Computed values

According to r²SCAN, tetragonal titanium(IV) oxide (space group I4/m) (on the lattice of GeO2) has a mean distance to the nearest neighbour of 1.834 Å and a mean distance from the Ti site to its 6 nearest neighbours of 1.929 Å.
At the r²SCAN level, Ruddlesden-Popper distrontium titanate (space group I4/mmm) (+1.2% shear strain between [110] and [001]) shows a mean distance to the nearest neighbour of 2.109 Å, a shortest distance from Sr to its first shell of neighbours of 2.477 Å and a longest distance from Sr to its first shell of neighbours of 2.761 Å.
According to r²SCAN, AuZn (space group P4/nmm) (on the lattice of AuAl) has a mean distance to the nearest neighbour of 2.583 Å and a mean distance from the Zn site to its 10 nearest neighbours of 2.804 Å.
According to r²SCAN, double perovskite tricalcium tungstate (+0.75% shear strain between [100] and [010]) has a mean distance to the nearest neighbour of 2.037 Å, a shortest distance from Ca to its first shell of neighbours of 2.260 Å and a longest distance from Ca to its first shell of neighbours of 2.759 Å.
According to HSE06, trigonal scandium gallium aluminum nitride Sc$_3$GaAl$_2$N$_6$ (space group P3m1) (on the lattice of In3GaAl2N6) has a mean distance to the nearest neighbour of 1.991 Å and a mean distance from the Sc site to its 4 nearest neighbours of 2.088 Å.
According to r²SCAN, orthorhombic YNi$_3$Al$_2$ intermetallic (space group Cmmm) (on the lattice of YNi3Ga2) has a mean distance to the nearest neighbour of 2.531 Å and a mean distance from the Al site to its 8 nearest neighbours of 2.497 Å.
At the r²SCAN level, orthorhombic Cd2 Mg1 Se2 Te1 (space group Cmc2$_1$) (on the lattice of MgZn2Se2Te) (remark: doubtful: two programs disagree under PBEsol) shows a mean distance to the nearest neighbour of 2.524 Å and a mean distance from the Cd site to its 4 nearest neighbours of 2.622 Å.
According to r²SCAN, Ca2Y2AgAuTe6 (space group Amm2) (+2% biaxial strain in the (001) plane, other dimensions held) has a mean distance to the nearest neighbour of 2.923 Å, a shortest distance from Te to its first shell of neighbours of 2.747 Å and a longest distance from Te to its first shell of neighbours of 3.357 Å.
According to r²SCAN, hexagonal scandium(III) nitride (space group P6$_3$/mmc) (on the lattice of YN) has a mean distance to the nearest neighbour of 2.320 Å and a mean distance from the Sc site to its 5 nearest neighbours of 2.373 Å.
At the r²SCAN level, orthorhombic tantalum bismuth vanadium oxide TaBiV$_2$O$_{10}$ (space group Amm2) (on the lattice of TaNbV2O10) shows a mean distance to the nearest neighbour of 1.785 Å and a mean distance from the Bi site to its 5 nearest neighbours of 2.043 Å.
According to r²SCAN, orthorhombic magnesium cadmium zinc selenide Mg$_2$Cd$_2$ZnSe$_5$ (space group Imm2) (on the lattice of Mg2Cd2ZnS5) has a mean distance to the nearest neighbour of 2.440 Å and a mean distance from the Se site to its 4 nearest neighbours of 2.466 Å.
At the PBEsol level, rhombohedral cadmium mercury oxide CdHgO$_2$ (space group R$\bar{3}$m) (remark: doubtful) shows a mean distance to the nearest neighbour of 2.053 Å.
At the HSE06 level, trigonal thallium sodium silver selenide TlNaAg$_2$Se$_2$ (space group P$\bar{3}$m1) (on the lattice of KNaAg2Se2) shows a mean distance to the nearest neighbour of 2.862 Å and a mean distance from the Tl site to its 12 nearest neighbours of 3.483 Å.
According to r²SCAN, rhombohedral Ti$_2$CoAl$_3$ intermetallic (space group R$\bar{3}$m) (on the lattice of Ti2AgAl3) has a mean distance to the nearest neighbour of 2.685 Å and a mean distance from the Co site to its 6 nearest neighbours of 2.551 Å.
According to r²SCAN, orthorhombic nickel digermanide (space group Pnnm) (on the lattice of PtGe2) has a mean distance to the nearest neighbour of 2.460 Å and a mean distance from the Ni site to its 6 nearest neighbours of 2.496 Å.
At the r²SCAN level, triclinic Ga2 S1 Se1 Te2 Zn1 (space group P1) (+1.6% biaxial strain in the (100) plane, other dimensions held) shows a mean distance to the nearest neighbour of 2.441 Å, a shortest distance from S to its first shell of neighbours of 2.327 Å and a longest distance from S to its first shell of neighbours of 2.404 Å.